At the DFT (r2SCAN) level, AgInMgSe3 (space group Cm) shows a G of 14 GPa and a Young's modulus of elasticity of 39 GPa.

At the DFT (r2SCAN) level, ThIr3B2 (space group P6/mmm) shows a G of 136 GPa and a Young's modulus of elasticity of 350 GPa.

According to DFT (r2SCAN), In2Ni2Sc (space group P-3m1) has a G of 54 GPa and a Young's modulus of elasticity of 140 GPa.

At the DFT (r2SCAN) level, Sc2Se4Zn (space group Fd-3m) shows a G of 30 GPa and a Young's modulus of elasticity of 78 GPa.

According to DFT (r2SCAN), AuPb4Pt2 (space group R-3m) has a G of 22 GPa and a Young's modulus of elasticity of 61 GPa.

At the DFT (r2SCAN) level, GaSe2Y3 (space group C2/m) shows a G of 41 GPa and a Young's modulus of elasticity of 103 GPa.

At the r²SCAN+rVV10 level, Ag2GeS4Sr (space group I222) shows a G of 20 GPa and a Young's modulus of elasticity of 53 GPa.

At the DFT (r2SCAN) level, pyrochlore Dy2O7V2 shows a G of 97 GPa and a Young's modulus of elasticity of 254 GPa.

At the r²SCAN+rVV10 level, Li2O9Ti4 (space group P-3c1) shows a G of 75 GPa and a Young's modulus of elasticity of 192 GPa.

At the r²SCAN+U level, Al4Cr2O9 (space group P-3c1) shows a G of 153 GPa and a Young's modulus of elasticity of 380 GPa.

At the DFT (r2SCAN) level, Sc5TaC4 (space group C2/m) shows a G of 99 GPa and a Young's modulus of elasticity of 238 GPa.

According to DFT (r2SCAN), Ta2PtBe2 (space group P4/mbm) has a G of 157 GPa and a Young's modulus of elasticity of 382 GPa.